HSE06 ΔSCF on r2SCAN+rVV10 geometries predicts that an N atom (in C2H6NSi; bonded to 2 C and Si; accepting an H bond from O) of the adsorbed product of the step O-SiH(NMe2)2* → O-SiH(NMeCH2)* + HNMe2 (earlier: SiH(NMe2)3 binds at O-H and loses NMe2 as HNMe2) on α-cristobalite SiO2(101) with 4.9 single silanols per nm² (coverage 0.61 per nm²) (remark: not checked against measurements; the product may have lower forms) has a shift in nitrogen 1s binding energy from that of nitrogen bonded to 2 C and Si in tris(dimethylamino)silane vapour of 0.69 eV.
RPBE ΔSCF on r2SCAN+rVV10 geometries predicts that an N atom (in F2N; bonded to 2 F, and to Ti of the surface) of reacted NF3 (split into F2N (on Ti) and F (on Ti)) on TiN(111), with a full layer of O in the places of the next N, and H on one O in three (coverage 1.08 per nm²) (remark: not checked against measurements; an idealized termination; other products may be lower) has an E_B(N 1s) + Φ(adsorbate-free surface) − E_B(N 1s of N bonded to 3 F in gas-phase NF3) of -9.97 eV.
PBEsol ΔSCF on r2SCAN+rVV10 geometries predicts that an N atom (bonded to 2 C and Sn; accepting an H bond from O) of intact adsorbed Sn(NMe2)4 on amorphous HfO2 with 6.7 OH per nm² (coverage 0.84 per nm²) (remark: not checked against measurements; one small patch, and a learned potential made the glass; at best metastable, as a reacted form is lower; a bond of the surface opens) has a N 1s core-level shift relative to N bonded to 2 C and Sn in gas-phase Sn(NMe2)4 of -0.25 eV.
HSE06 ΔSCF on r2SCAN+rVV10 geometries gives an N atom (bonded to H and 2 Si, and to Si of the surface) of intact adsorbed SiMe3(NHSiMe3) on bare Si(100), with buckled dimers (p(2×2)) (coverage 0.85 per nm²) (remark: not checked against measurements; at best metastable, as a reacted form is lower) a core-level N 1s binding-energy shift (relative to N bonded to H and 2 Si in gaseous SiMe3(NHSiMe3)) of 1.46 eV.